Simulation summary

## amorphous indium gallium zinc oxide with an atomic ratio of In:Ga:Zn = 1:3:2, O atom (bonded to 1 In, 1 Ga and 1 Zn; 3.60 Å from the defect) at interstitial H (charge +1; as a hydroxyl; nearest metals Ga at 2.4 Å, Ga at 2.5 Å, Ga at 2.5 Å, Ga at 2.7 Å and In at 3.2 Å)
r2SCAN results
remark: not checked against measurements; a learned potential made the glass; without the cell's charged background, about 0.2 eV higher per unit of positive charge; with the core hole its sign may differ
initial-state oxygen 1s core-electron binding energy minus its mean value in the film without defects: -0.20 eV
defect-induced initial-state shift in the O 1s binding energy of the same atom: 0.39 eV

## rhombohedral GaInZnO$_4$ (R3m), magnesium substitutional on indium (MgIn), ordered cell, q = -1, no phonon-electron scattering, n$_{def}$ = 1e20 cm⁻³, isotropic average
HSE06 (partly with r2SCAN force constants) + T-matrix and Boltzmann transport results
remark: the same calculation in r2SCAN missed its lab check on dopants that give free carriers; the defect's scattering is probably a little low; the real, disordered material conducts heat much less well
κ$_L$ (300 K, defect IFC perturbation only): 23.9 W/m-K

## gas-phase reaction HfEt(OMe)3 → Hf(OMe)3 + Et
ωB97M(2)//PBE0-D3(BJ) results
remark: not checked against measurements
bond dissociation enthalpy at 298 K: 299.7 kJ mol⁻¹

## amorphous indium gallium zinc oxide with an atomic ratio of In:Ga:Zn = 4:2:3, Zn atom (bonded to 5 O; 3.45 Å from the defect) at an O vacancy holding one H (charge -1; as H on metal; the missing O was bonded to 2 In and 1 Ga; nearest metals Ga at 1.7 Å, In at 2.1 Å, Zn at 2.7 Å, In at 3.4 Å and Zn at 3.5 Å)
r2SCAN results
remark: such values missed their lab check; a learned potential made the glass; it may ionize in a larger cell; metals trap two of the electrons, and in HSE06 such forms are almost never as stable as charge +1; includes a lasting rearrangement of the glass; the sign means little, as η is near 1
electric quadrupole interaction constant C_Q(⁶⁷Zn): 17.5 MHz
quadrupolar asymmetry parameter η$_Q$: 0.99

## bare TiN(100) versus amorphous SiO2 with 4.1 OH per nm², initial uptake of WF6 after the inhibitor butanethiol (100 Pa; a layer with a one-molecule gap in each cell wherever it stays), precursor at 10 Pa
transition-state theory on r2SCAN+rVV10 (no better than guessing on published processes) results
remark: this method missed its lab check on sticking probabilities; first steps on ideal surfaces, not a film's selectivity; one patch of a glass that a learned potential made; the limits are for a further step that takes 1 s or no time; the slab has a lower form; this approach missed its lab check on selectivity; uptake on TiN(100) is rough
lower limit of lg(r_TiN(100)/r_SiO$_2$) at 400 °C: 1.2
lower limit of lg(r_TiN(100)/r_SiO$_2$) at 550 °C: -1.4
upper limit of the base-10 logarithm of the uptake rate on TiN(100) relative to SiO$_2$ at 400 °C: 3.6
upper limit of the base-10 logarithm of the uptake rate on TiN(100) relative to SiO$_2$ at 550 °C: 3.3

## monoclinic HfO$_2$ (P2$_1$/c), molybdenum substitutional on hafnium (MoHf), μ$_{tot}$(q = +2) = 0 μB, μ$_{tot}$(q = +1) = 1 μB
HSE06 results
configuration coordinate displacement ΔQ for the +2/+1 transition: 1.78 amu^½ Å
peak atomic displacement for the +2/+1 charge-state pair: 0.13 Å

## homogeneous gas reaction in which SiCl$_4$ and SiH$_2$I$_2$ swap ligands to yield SiCl$_3$I and SiH$_2$ClI
PBE0-D3(BJ)//ωB97X-D3(BJ) results
remark: not checked against measurements
H(TS) − H(separated reactants) at 298 K on the singlet (S = 0) surface: 165.0 kJ mol⁻¹

## isolated Y atom on free-standing monolayer 1H-MoS$_2$ containing a tilt grain boundary of misorientation angle 21.8° made of 5- and 7-membered rings with S-S homoelemental bonds
HSE06+rVV10 on r2SCAN+rVV10 geometries results
remark: not checked against measurements; assumes that the spin changes freely; leaving the opening costs more
through-sheet diffusion barrier from where the atom lands: 1.11 eV